Computed values

Calculations on LiFeP (P4/nmm) with r2SCAN meta-GGA yield an imaginary part of the dielectric constant due to interband transitions at 3 eV of 9.8 and an imaginary part of the dielectric constant due to interband transitions at 5 eV of 6.9.